Calculated properties

## Nb2SbO6F [Imma], (031) surface
r²SCAN results
remark: perhaps lowered by a distortion
E_surf: 0.24 J/m2

## AlICl2 [C2/m], (110) surface
r²SCAN+rVV10 results
E_surf: 0.08 J/m2

## LiTl5O8(100) surface [F-43m]
r²SCAN results
E_surf: 0.59 J/m2

## A15 Nb3Ge(111) surface
r²SCAN results
E_surf: 2.03 J/m2

## Zr3ZnN [Cmcm], (130) surface
r²SCAN results
E_surf: 1.80 J/m2

## Zr3PdC(001) surface [Cmcm]
r²SCAN results
E_surf: 1.97 J/m2

## Bi6VO12(11-20) surface [R-3]
r²SCAN results
remark: perhaps lowered by a distortion
E_surf: 0.15 J/m2

## TaZn2(20-23) surface [P63/mmc]
r²SCAN results
E_surf: 2.37 J/m2

## La3As2O(001) surface [Pnma]
r²SCAN+rVV10 results
E_surf: 0.92 J/m2

## Mo4GaAlC2(10-10) surface [P-6m2]
r²SCAN results
E_surf: 1.85 J/m2

## Sr3ZnAl4(120) surface [Pmmn]
r²SCAN results
E_surf: 0.80 J/m2

## Gd3AlO6 [P-1], (012) surface
r²SCAN results
E_surf: 0.95 J/m2